Computed values

At the r2SCAN meta-GGA level, SnWS4 in Imma shows a V/N of 22.9 Å3/atom.